First-principles data

Crystal & Case & Functional & Pd–O_carboxyl bond distance [Å] & Pd–O distance to the aqua ligand [Å] \\
\hline
[Pd(C2O4)(H2O)2](aq) & square planar, singlet, ligand bound by 2 carboxyl O; ligand, in any protonation state: oxalate & B3LYP-D4/C-PCM with no outer waters & 1.991 & 2.082 \\